DFT results

When the niobium-silicon pair (NbHf–SiHf) in m-HfO2 (charge 0, spin 1/2, about C1 symmetry, nucleus: O with 1 Nb at 2.01 Å and 2 Hf at 2.15 to 2.18 Å, 2.01 Å from the atom with the most spin) is calculated with HSE06, the principal ¹⁷O hyperfine value (smallest in size) is -3.37 MHz, the principal ¹⁷O hyperfine value (middle in size) is 4.72 MHz, the principal ¹⁷O hyperfine value (largest in size) is 7.93 MHz and the core-polarization part of the isotropic ¹⁷O hyperfine coupling is 0.00 MHz.
When Fe on Ga's site next to Hf on Ga's site in beta-Ga2O3 [C2/m] (charge +1, spin 5/2, on the Ga site with 6 O at a mean 2.00 Å and the Ga site with 6 O at a mean 2.00 Å, about C1 symmetry, nucleus: O with 2 Ga at 1.84 Å and 1 Fe at 1.96 Å, 1.96 Å from the atom with the most spin) is calculated with HSE06, the principal ¹⁷O hyperfine value (smallest in size) is -12.3 MHz, the principal ¹⁷O hyperfine value (middle in size) is -15.2 MHz, the principal ¹⁷O hyperfine value (largest in size) is -19.3 MHz and the core-polarization part of the isotropic ¹⁷O hyperfine coupling is 2.76 MHz.
We ran HSE06 on the nitrogen-tantalum pair (NO–TaZr) in monoclinic ZrO2 (charge +1, spin 1/2, on the O site with 3 Zr at a mean 2.09 Å, about C1 symmetry, nucleus: O with 1 Ta at 1.93 Å and 2 Zr at 2.17 to 2.24 Å, 2.67 Å from the atom with the most spin) (remark: this charge is never the stable one) and found that its principal ¹⁷O hyperfine value (smallest in size) is -4.98 MHz, its principal ¹⁷O hyperfine value (middle in size) is -5.54 MHz, its principal ¹⁷O hyperfine value (largest in size) is -34.9 MHz and its core-polarization part of the isotropic ¹⁷O hyperfine coupling is 8.28 MHz.
When the boron-hydrogen pair (B_Mg–H_i) in MgO [Fm-3m, cubic] (charge +1, spin 1/2, about Cs symmetry, nucleus: O with 1 B at 1.47 Å and 4 Mg at 2.12 to 2.24 Å, 1.47 Å from the atom with the most spin) is calculated with HSE06 (remark: this charge is never the stable one), the principal ¹⁷O hyperfine value (smallest in size) is -12.8 MHz, the principal ¹⁷O hyperfine value (middle in size) is -12.9 MHz, the principal ¹⁷O hyperfine value (largest in size) is -28.7 MHz and the core-polarization part of the isotropic ¹⁷O hyperfine coupling is 3.20 MHz.
When Pd on Al's site in alpha-Al2O3 [R-3c] (charge -1, spin 1, about C3 symmetry, nucleus: O with 4 Al at 1.85 to 1.99 Å, 4.77 Å from the atom with the most spin, mean of 3 alike) is calculated with HSE06, the principal ¹⁷O hyperfine value (smallest in size) is -0.78 MHz, the principal ¹⁷O hyperfine value (middle in size) is -0.79 MHz, the principal ¹⁷O hyperfine value (largest in size) is -2.18 MHz and the core-polarization part of the isotropic ¹⁷O hyperfine coupling is 0.29 MHz.
We ran HSE06 on Cr on Hf's site in HfZrO4 [Pc] (polar orthorhombic phase, Hf and Zr in alternate (001) planes, charge 0, spin 1, about C1 symmetry, nucleus: O with 1 Cr at 1.96 Å, 1 Hf at 2.03 Å and 1 Zr at 2.15 Å, 1.96 Å from the atom with the most spin) and found that its principal ¹⁷O hyperfine value (smallest in size) is 1.17 MHz, its principal ¹⁷O hyperfine value (middle in size) is -1.74 MHz, its principal ¹⁷O hyperfine value (largest in size) is 7.74 MHz and its core-polarization part of the isotropic ¹⁷O hyperfine coupling is -0.04 MHz.
We ran HSE06 on the germanium-hydrogen pair (Ge_La–H_i) in A-La2O3 (charge +1, spin 1/2, about Cs symmetry, nucleus: O with 1 Ge at 1.93 Å and 3 La at 2.53 to 2.58 Å, 1.93 Å from the atom with the most spin, mean of 2 alike) (remark: this charge is never the stable one) and found that its principal ¹⁷O hyperfine value (smallest in size) is -85.6 MHz, its principal ¹⁷O hyperfine value (middle in size) is -86.0 MHz, its principal ¹⁷O hyperfine value (largest in size) is -151 MHz and its core-polarization part of the isotropic ¹⁷O hyperfine coupling is 17.1 MHz.
When technetium on the silicon site (TcSi) in α-quartz SiO2 [P3_221, trigonal] (charge -1, spin 2, about C2 symmetry, nucleus: O with 1 Si at 1.58 Å and 1 Tc at 1.96 Å, 1.96 Å from the atom with the most spin, mean of 2 alike) is calculated with HSE06, the principal ¹⁷O hyperfine value (smallest in size) is -2.90 MHz, the principal ¹⁷O hyperfine value (middle in size) is -6.69 MHz, the principal ¹⁷O hyperfine value (largest in size) is -11.5 MHz and the core-polarization part of the isotropic ¹⁷O hyperfine coupling is 3.54 MHz.
When the lanthanum-hydrogen pair (La_Hf–H_i) in hafnon (HfSiO4) (charge +1, spin 1/2, about C1 symmetry, nucleus: O with 1 Si at 1.60 Å, 1 Hf at 2.12 Å and 1 La at 2.40 Å, 2.41 Å from the atom with the most spin) is calculated with HSE06 (remark: the defect's images may have set the spin's place), the principal ¹⁷O hyperfine value (smallest in size) is 8.85 MHz, the principal ¹⁷O hyperfine value (middle in size) is 9.02 MHz, the principal ¹⁷O hyperfine value (largest in size) is -34.7 MHz and the core-polarization part of the isotropic ¹⁷O hyperfine coupling is 12.2 MHz.